DFT results

Compound	Symmetry	Functional	Frequency of the lowest Γ-point optical mode (negative values denote imaginary frequencies) [1/cm]
HgInSbSe	R3m	WC	22.16
Cd4SSe2Te	P4/mmm	DFT-PBEsol	18.26